Boltzmann transport at a constant relaxation time (r2SCAN's bands fitted to HSE06's, with spin-orbit coupling) run on FeSi-type RuSi (space group P213) finished: thermoelectric power for 10²¹ electrons/cm³ at 600 K assuming a constant relaxation time = -235 uV/K, hole conductivity effective mass at p = 10²¹ cm⁻³ and 600 K = 1.60 m_e, Seebeck coefficient at 600 K and a hole concentration of 10²¹ cm⁻³ in the constant relaxation time approximation = 153.2 uV/K, ratio of the maximum n-type power factor along the best axis to the worst-axis power factor at the same carrier concentration and 600 K = 1.0, ratio of the maximum p-type power factor along the best axis to the worst-axis power factor at the same carrier concentration and 600 K = 1.0, Nv*K* (n-type, n = 10²¹ cm⁻³, T = 600 K) = 6.9